Simulation summary

With r2SCAN meta-GGA, we obtain for Ti3Zn2Si (space group P4/mmm) (on the lattice of Ti3Zn2Ga) a ρ(300 K) of 38.7 μΩ·cm.